First-principles data

compound & case & theory & remark & activation barrier from the adsorbed state [eV] & transition-state energy relative to the separated reactants [eV] \\
\hline
methylated amorphous SiO₂ as a model for SiOCH, with 2.8 Si–CH₃ nm⁻² and 1.4 OH nm⁻² & reaction O-H* + CoCp(CO)2 → O-Co(CO)2* + CpH (CoCp(CO)2 = dicarbonyl(cyclopentadienyl)cobalt), in-plane cell area 1.45 nm² & r2SCAN+rVV10 & this method missed its lab check on barriers; one patch of a glass that a learned potential made; the slab may have a lower form & 1.86 & 1.12 \\